Compound & Space group & Case & Functional & Remark & Result \\
\hline
Na2PtO2 & Immm, No. 71 & - & HSE06 & - & theoretical band gap 3.08 eV \\
YSF & P63/mmc & (10-11) surface & r2SCAN & - & surface energy 0.84 J/m² \\
Na2AlGeO3N & Pmn2_1, No. 31 & - & a calculation of effective masses (r2SCAN on HSE06's structure, without spin-orbit coupling) & - & holes' distance to the next band at their edge 0.09 eV \\
Cd2PCl & I-42d, No. 122 & - & r2SCAN+rVV10 & - & bulk modulus 41 GPa \\
InBP2 & I-42d, No. 122 & temperature: 300, bands: hse06, carriers: holes, doping: 19 & perturbation theory (r2SCAN) & - & electronic permittivity, as AMSET was given it 10.9 \\
Ag2Ni3Mn3FePt(AsO4)2(PO4)4 & C2 & along: 0 1 0 & r2SCAN+U & - & ideal tensile strength 9.0 GPa; tensile strain at the peak stress 15 % \\
Cd5OS4 & I-4m2 & - & r2SCAN+rVV10 & - & shear modulus 15 GPa; Young's modulus 42 GPa \\
FeCo6Ga5 & Cmmm, No. 65 & - & r2SCAN & - & bulk modulus 181 GPa \\
MoB2O6 & C2 & - & HSE06 & - & theoretical band gap 5.86 eV \\
GaAlTe5 & I-4, No. 82 & - & r2SCAN+rVV10 & - & volume 31.6 Å³ per atom \\
PbSe4(001) surface & P2_1, No. 4 & - & r2SCAN+rVV10 & - & surface energy 0.18 J/m² \\
Zn3BeSi2O8 & R3, No. 146 & - & r2SCAN & - & net magnetic moment 0.00 μB per atom \\
Ba3N(21-30) surface & P6_3/mcm, No. 193 & - & r2SCAN+rVV10 & - & work function 2.56 eV \\
ZnAl3GeN5 & P1 & - & r2SCAN & - & net magnetic moment 0.00 μB per atom \\
FeV2S4 & C2/m, No. 12 & - & Meep, on r2SCAN & - & wire-grid extinction ratio at 365 nm 24.7 dB; wire-grid transmittance at 365 nm 67 % \\
TbInF4 & P3m1 & - & HSE06 & 4f levels left out & theoretical least direct gap 3.77 eV \\
DyTa7O19 & P-6c2 & - & r2SCAN & - & density 8.67 g/cm³; energy above competing phases -3 meV/atom \\
Hg5S4O14 & P-1 & - & rev-vdW-DF2 & - & formation energy -0.67 eV per atom \\
Sm11Ni4In9 & Cmmm, No. 65 & - & r2SCAN+rVV10 & - & density 8.30 g/cm³; energy above competing phases -7 meV/atom; states at Fermi level 0.54 per eV per atom \\
B5As4P & I-4m2, No. 119 & - & HSE06 & - & formation energy -0.17 eV per atom \\
Ti4Ag3 & I4/mmm, No. 139 & - & r2SCAN, from the Fermi surface & - & mean plasma frequency 4.07 eV \\
CuMg5O6 & C2/m, No. 12 & - & r2SCAN+U & - & formation energy -2.65 eV per atom \\
PbNi2V2O8 & I41cd & - & r2SCAN+U & - & formation energy -1.95 eV per atom \\
Pd6Ag5Zn & Immm, No. 71 & - & r2SCAN & - & formation energy -0.15 eV per atom \\